| Crystal | Space group | Functional | E_f [eV per atom] |
|---|---|---|---|
| cubic BiC2InY6 | Fm-3m | MACE-MPA-0 (machine-learned potential) | -0.61 |